formula; case; method; remark; initial-state O 1s core-level binding energy shift relative to the O average in the defect-free film [eV]; O 1s binding energy shift in the initial-state approximation, relative to the same atom without the defect [eV]
a-InGaZnO (In:Ga:Zn = 1:2:1); "O atom (bonded to 2 In, 1 Ga and 1 Zn; 2.64 Å from the defect) at an O vacancy (charge +2; the missing O was bonded to 2 In and 1 Ga; nearest metals Ga at 2.4 Å, In at 2.4 Å, In at 2.4 Å, Zn at 3.0 Å and In at 3.6 Å)"; r²SCAN; "not checked against measurements; a learned potential made the glass; without the cell's charged background, about 0.2 eV higher per unit of positive charge; with the core hole its sign may differ"; -0.12; 0.33
amorphous In-Zn oxide (In:Zn = 1:5); "O atom (bonded to 4 Zn; 3.11 Å from the defect) at an O vacancy with one H 2.6 Å away (charge +1; as H on metal; the missing O was bonded to 1 In and 3 Zn; the metals nearest to the vacant site are Zn at 2.4 Å, Zn at 2.6 Å, Zn at 2.7 Å, In at 2.9 Å and Zn at 3.1 Å)"; r²SCAN; "not checked against measurements; a learned potential made the glass; includes a lasting rearrangement of the glass; without the cell's charged background, about 0.2 eV higher per unit of positive charge; with the core hole its sign may differ"; 0.65; 0.30
amorphous InGaO_x (In/Ga = 1/5); "O atom (bonded to 3 Ga; 2.43 Å from the defect) at interstitial H (charge -1; as H on metal; nearest metals Ga at 1.6 Å, Ga at 1.7 Å, Ga at 2.7 Å, Ga at 3.1 Å and Ga at 3.1 Å)"; r²SCAN; "not checked against measurements; a learned potential made the glass; usually not the lowest form at this charge; without the cell's charged background, about 0.2 eV higher per unit of positive charge; with the core hole its sign may differ"; 0.00; -0.39
amorphous InGaO_x (In/Ga = 2/1); "O atom (bonded to 1 In and 2 Ga; 3.64 Å from the defect) at interstitial H (charge -1; as H on metal; nearest metals In at 1.8 Å, In at 2.0 Å, Ga at 2.4 Å, Ga at 3.3 Å and Ga at 3.6 Å)"; r²SCAN; "not checked against measurements; a learned potential made the glass; usually not the lowest form at this charge; without the cell's charged background, about 0.2 eV higher per unit of positive charge; with the core hole its sign may differ"; -0.05; 0.08
amorphous GaZnO_x (Ga/Zn = 1/2); "O atom (bonded to 1 Ga and 2 Zn; 2.93 Å from the defect) at an O vacancy holding one H (charge +1; as H on metal; the missing O was bonded to 1 Ga and 2 Zn; nearest metals Ga at 1.8 Å, Zn at 1.9 Å, Zn at 2.4 Å, Zn at 3.3 Å and Zn at 3.4 Å)"; r²SCAN; "not checked against measurements; a learned potential made the glass; without the cell's charged background, about 0.2 eV higher per unit of positive charge; with the core hole its sign may differ"; -0.43; 0.18
a-InGaZnO (In:Ga:Zn = 2:3:1); "O atom (bonded to 3 In and 1 Ga; 3.08 Å from the defect) at an O vacancy holding two H (charge +2; as one H on metal and a hydroxyl; the missing O was bonded to 1 In and 2 Ga; nearest metals Ga at 1.9 Å, In at 2.1 Å, Ga at 2.5 Å, In at 3.1 Å and Ga at 3.5 Å)"; r²SCAN; "not checked against measurements; a learned potential made the glass; without the cell's charged background, about 0.2 eV higher per unit of positive charge; with the core hole its sign may differ"; 1.14; 0.42
a-InGaZnO (In:Ga:Zn = 5:1:6); "O atom (bonded to 3 In and 1 Zn; 3.05 Å from the defect) at an O vacancy holding one H (charge -1; as H on metal; the missing O was bonded to 3 In and 1 Zn; nearest metals Zn at 1.7 Å, In at 1.9 Å, In at 2.7 Å, Zn at 3.1 Å and In at 3.2 Å)"; r²SCAN; "not checked against measurements; a learned potential made the glass; metals trap two of the electrons, and in HSE06 such forms are almost never as stable as charge +1; without the cell's charged background, about 0.2 eV higher per unit of positive charge; with the core hole its sign may differ"; -0.15; -0.13
amorphous GaZnO_x (Ga/Zn = 1/1); "O atom (bonded to 2 Ga and 1 Zn; 3.88 Å from the defect) at an O vacancy holding one H (charge -1; as H on metal; the missing O was bonded to 1 Ga and 3 Zn; nearest metals Zn at 1.7 Å, Zn at 1.9 Å, Ga at 2.2 Å, Zn at 2.6 Å and Ga at 3.2 Å)"; r²SCAN; "not checked against measurements; a learned potential made the glass; metals trap two of the electrons; without the cell's charged background, about 0.2 eV higher per unit of positive charge; with the core hole its sign may differ"; -0.46; -0.17
amorphous In-Ga oxide (In:Ga = 3:1); "O atom (of a hydroxyl; neighbours In at 2.25 Å (which has 5 O), In at 2.28 Å (6 O), In at 2.36 Å (7 O); H at 1.013 Å; 1.01 Å from the defect) at interstitial H (charge -1; as a hydroxyl; nearest metals In at 2.5 Å, In at 2.5 Å, In at 2.6 Å, In at 2.8 Å and In at 3.2 Å)"; r²SCAN; "not checked against measurements; a learned potential made the glass; metals trap two of the electrons, and in HSE06 such forms are almost never as stable as charge +1; includes a lasting rearrangement of the glass; without the cell's charged background, about 0.2 eV higher per unit of positive charge; with the core hole its sign may differ"; 0.05; 0.51
a-InGaZnO (In:Ga:Zn = 2:1:3); "O atom (bonded to 2 In, 1 Ga and 1 Zn; 2.62 Å from the defect) at interstitial H (charge -1; as a hydroxyl; nearest metals Zn at 2.6 Å, Zn at 2.6 Å, In at 2.6 Å, In at 2.8 Å and In at 2.8 Å)"; r²SCAN; "not checked against measurements; a learned potential made the glass; it may ionize in a larger cell; metals trap two of the electrons, and in HSE06 such forms are almost never as stable as charge +1; includes a lasting rearrangement of the glass; without the cell's charged background, about 0.2 eV higher per unit of positive charge; with the core hole its sign may differ"; 0.36; -0.15
non-crystalline Ga2O3; "O atom (bonded to 3 Ga; 2.45 Å from the defect) (the higher in shift of 2 such) at interstitial H (charge -1; as a hydroxyl; nearest metals Ga at 2.5 Å, Ga at 2.6 Å, Ga at 3.1 Å, Ga at 3.1 Å and Ga at 3.2 Å)"; r²SCAN; "not checked against measurements; a learned potential made the glass; metals trap two of the electrons; includes a lasting rearrangement of the glass; without the cell's charged background, about 0.2 eV higher per unit of positive charge; with the core hole its sign may differ"; 0.15; -0.15
low-density a-InGaZnO4 (ρ = 5.24 g/cm³); "O atom (bonded to 3 In and 1 Ga; 2.48 Å from the defect) at an O vacancy holding one H (charge -1; as H on metal; the missing O was bonded to 1 In, 1 Ga and 1 Zn; nearest metals Ga at 1.5 Å, Zn at 1.7 Å, In at 2.3 Å, Zn at 3.0 Å and Zn at 3.3 Å)"; r²SCAN; "not checked against measurements; a learned potential made the glass; it may ionize in a larger cell; metals trap two of the electrons, and in HSE06 such forms are almost never as stable as charge +1; without the cell's charged background, about 0.2 eV higher per unit of positive charge; with the core hole its sign may differ"; -0.22; -0.23
amorphous InGaO_x (In/Ga = 1/1); "O atom (bonded to 2 In and 2 Ga; 3.25 Å from the defect) at interstitial H (charge +1; as a hydroxyl; nearest metals Ga at 2.3 Å, Ga at 2.5 Å, In at 2.7 Å, In at 2.8 Å and Ga at 3.3 Å)"; r²SCAN; "not checked against measurements; a learned potential made the glass; includes a lasting rearrangement of the glass; without the cell's charged background, about 0.2 eV higher per unit of positive charge; with the core hole its sign may differ"; 0.20; -0.11
a-InGaZnO (In:Ga:Zn = 5:1:3); "O atom (bonded to 2 In, 1 Ga and 1 Zn; 3.10 Å from the defect) at an O vacancy with one H 3.8 Å away (charge -1; as H on metal; the missing O was bonded to 1 Ga and 2 Zn; the metals nearest to the vacant site are In at 1.6 Å, In at 1.8 Å, Zn at 1.9 Å, Zn at 3.5 Å and In at 3.6 Å)"; r²SCAN; "not checked against measurements; a learned potential made the glass; it may ionize in a larger cell; metals trap two of the electrons, and in HSE06 such forms are almost never as stable as charge +1; without the cell's charged background, about 0.2 eV higher per unit of positive charge; with the core hole its sign may differ"; 0.82; 0.03
a-InGaZnO (In:Ga:Zn = 1:1:4); "O atom (bonded to 1 In and 3 Zn; 3.11 Å from the defect) at an O vacancy (charge +2; the missing O was bonded to 1 In and 2 Zn; nearest metals Zn at 1.9 Å, Zn at 2.2 Å, Zn at 2.6 Å, In at 3.0 Å and In at 3.4 Å)"; r²SCAN; "not checked against measurements; a learned potential made the glass; without the cell's charged background, about 0.2 eV higher per unit of positive charge; with the core hole its sign may differ"; 0.18; -0.07
amorphous InZnO_x (In/Zn = 2/1); "O atom (bonded to 4 In; 3.13 Å from the defect) at an O vacancy holding two H (charge +2; as one H on metal and a hydroxyl; the missing O was bonded to 4 In; nearest metals In at 1.9 Å, In at 2.4 Å, In at 2.5 Å, In at 2.9 Å and Zn at 3.5 Å)"; r²SCAN; "not checked against measurements; a learned potential made the glass; without the cell's charged background, about 0.2 eV higher per unit of positive charge; with the core hole its sign may differ"; -0.19; 0.20
a-InGaZnO (In:Ga:Zn = 1:3:2); "O atom (bonded to 1 In, 1 Ga and 1 Zn; 3.26 Å from the defect) at an O vacancy holding two H (charge 0; as two H on metals; the missing O was bonded to 2 Ga and 2 Zn; nearest metals Zn at 1.9 Å, Ga at 2.0 Å, Ga at 2.1 Å, Zn at 2.4 Å and Zn at 3.4 Å)"; r²SCAN; "not checked against measurements; a learned potential made the glass; with the core hole its sign may differ"; -0.13; -0.05
amorphous In-Ga-Zn oxide (In:Ga:Zn = 3:2:1); "O atom (bonded to 1 In and 2 Ga; 2.78 Å from the defect) at interstitial H (charge -1; as H on metal; nearest metals Ga at 1.5 Å, In at 2.3 Å, Ga at 3.4 Å, Ga at 3.7 Å and Zn at 3.8 Å)"; r²SCAN; "not checked against measurements; a learned potential made the glass; usually not the lowest form at this charge; includes a lasting rearrangement of the glass; without the cell's charged background, about 0.2 eV higher per unit of positive charge; with the core hole its sign may differ"; 0.14; -0.12
amorphous InGaO_x (In/Ga = 1/2); "O atom (bonded to 2 In and 1 Ga; 2.08 Å from the defect) at an O vacancy with two H 3.5 and 4.1 Å away (charge 0; as two H on metals; the missing O was bonded to 1 In and 2 Ga; the metals nearest to the vacant site are Ga at 2.0 Å, In at 2.0 Å, Ga at 2.3 Å, In at 3.0 Å and In at 3.5 Å)"; r²SCAN; "not checked against measurements; a learned potential made the glass; with the core hole its sign may differ"; 0.33; 0.09
amorphous GaZnO_x (Ga/Zn = 1/5); "O atom (bonded to 3 Ga; 2.44 Å from the defect) at an O vacancy holding one H (charge -1; as H on metal; the missing O was bonded to 1 Ga and 3 Zn; nearest metals Ga at 1.6 Å, Zn at 1.8 Å, Zn at 2.1 Å, Zn at 2.7 Å and Ga at 3.2 Å)"; r²SCAN; "not checked against measurements; a learned potential made the glass; metals trap two of the electrons, and in HSE06 such forms are almost never as stable as charge +1; without the cell's charged background, about 0.2 eV higher per unit of positive charge; with the core hole its sign may differ"; -0.03; -0.28
a-InGaZnO (In:Ga:Zn = 2:1:2); "O atom (bonded to 1 In, 1 Ga and 2 Zn; 3.60 Å from the defect) at an O vacancy holding one H (charge -1; as H on metal; the missing O was bonded to 2 In and 1 Ga; nearest metals Ga at 1.6 Å, In at 1.6 Å, In at 2.8 Å, Ga at 3.2 Å and Zn at 3.5 Å)"; r²SCAN; "not checked against measurements; a learned potential made the glass; it may ionize in a larger cell; metals trap two of the electrons, and in HSE06 such forms are almost never as stable as charge +1; without the cell's charged background, about 0.2 eV higher per unit of positive charge; with the core hole its sign may differ"; 0.05; -0.34
amorphous In2O3; "O atom (bonded to 3 In; 2.66 Å from the defect) at an O vacancy holding two H (charge 0; as two H on metals; the missing O was bonded to 4 In; nearest metals In at 2.0 Å, In at 2.2 Å, In at 2.3 Å, In at 2.4 Å and In at 3.3 Å)"; r²SCAN; "not checked against measurements; a learned potential made the glass; with the core hole its sign may differ"; -0.04; 0.08
a-InGaZnO (In:Ga:Zn = 1:1:2); "O atom (bonded to 2 In and 1 Zn; 3.42 Å from the defect) at an O vacancy (charge 0; the missing O was bonded to 2 In and 2 Zn; nearest metals Zn at 1.6 Å, In at 1.9 Å, In at 2.4 Å, Zn at 2.6 Å and Ga at 3.3 Å)"; r²SCAN; "not checked against measurements; a learned potential made the glass; with the core hole its sign may differ"; -0.19; 0.07
amorphous GaZnO_x (Ga/Zn = 5/1); "O atom (bonded to 4 Ga; 2.66 Å from the defect) at interstitial H (charge -1; as H on metal; nearest metals Ga at 1.7 Å, Ga at 1.9 Å, Ga at 2.7 Å, Ga at 3.3 Å and Ga at 3.4 Å)"; r²SCAN; "not checked against measurements; a learned potential made the glass; usually not the lowest form at this charge; without the cell's charged background, about 0.2 eV higher per unit of positive charge; with the core hole its sign may differ"; -0.23; -0.10
amorphous InZnO_x (In/Zn = 5/1); "O atom (bonded to 4 In; 3.22 Å from the defect) at an O vacancy holding two H (charge +2; as one H on metal and a hydroxyl; the missing O was bonded to 2 In and 1 Zn; nearest metals Zn at 1.8 Å, In at 2.2 Å, In at 2.5 Å, In at 3.4 Å and In at 3.4 Å)"; r²SCAN; "not checked against measurements; a learned potential made the glass; without the cell's charged background, about 0.2 eV higher per unit of positive charge; with the core hole its sign may differ"; 0.28; 0.17
a-InGaZnO (In:Ga:Zn = 3:1:2); "O atom (bonded to 2 Ga and 2 Zn; 3.19 Å from the defect) at an O vacancy holding two H (charge 0; as two H on metals; the missing O was bonded to 2 In, 1 Ga and 1 Zn; nearest metals In at 2.0 Å, In at 2.2 Å, Ga at 2.3 Å, Zn at 2.8 Å and Ga at 3.3 Å)"; r²SCAN; "not checked against measurements; a learned potential made the glass; includes a lasting rearrangement of the glass; with the core hole its sign may differ"; 0.42; -0.02
a-InGaZnO (In:Ga:Zn = 3:1:1); "O atom (bonded to 4 In; 3.61 Å from the defect) at an O vacancy (charge 0; the missing O was bonded to 3 In; nearest metals In at 1.7 Å, In at 1.9 Å, In at 2.0 Å, In at 3.6 Å and Zn at 3.7 Å)"; r²SCAN; "not checked against measurements; a learned potential made the glass; with the core hole its sign may differ"; 0.18; -0.11
a-InGaZnO (In:Ga:Zn = 1:3:6); "O atom (neighbours Zn at 1.93 Å (which has 4 O), Zn at 1.97 Å (4 O), Zn at 1.98 Å (3 O), Zn at 2.01 Å (3 O); 1.94 Å from the defect) at an O vacancy with one H 4.2 Å away (charge -1; as H on metal; the missing O was bonded to 1 Ga and 3 Zn; the metals nearest to the vacant site are Zn at 1.4 Å, Zn at 1.4 Å, Zn at 1.6 Å, Zn at 3.4 Å and Zn at 3.4 Å)"; r²SCAN; "not checked against measurements; a learned potential made the glass; metals trap two of the electrons, and in HSE06 such forms are almost never as stable as charge +1; without the cell's charged background, about 0.2 eV higher per unit of positive charge; with the core hole its sign may differ"; -0.80; -0.90
a-InGaZnO (In:Ga:Zn = 1:4:1); "O atom (bonded to 2 Ga; to 3 Ga without the defect; 2.60 Å from the defect) at an O vacancy holding two H (charge 0; as two H on metals; the missing O was bonded to 2 Ga and 1 Zn; nearest metals Ga at 1.8 Å, Ga at 2.4 Å, Zn at 2.6 Å, Ga at 3.0 Å and Ga at 3.6 Å)"; r²SCAN; "not checked against measurements; a learned potential made the glass; includes a lasting rearrangement of the glass; with the core hole its sign may differ"; -0.27; -0.40
amorphous InZnO_x (In/Zn = 1/1); "O atom (bonded to 1 In and 3 Zn; 2.78 Å from the defect) at an O vacancy with one H 4.6 Å away (charge -1; as H on metal; the missing O was bonded to 3 In and 1 Zn; the metals nearest to the vacant site are In at 1.7 Å, In at 2.3 Å, In at 2.5 Å, In at 2.5 Å and Zn at 3.5 Å)"; r²SCAN; "not checked against measurements; a learned potential made the glass; it may ionize in a larger cell; metals trap two of the electrons, and in HSE06 such forms are almost never as stable as charge +1; without the cell's charged background, about 0.2 eV higher per unit of positive charge; with the core hole its sign may differ"; -0.51; -0.30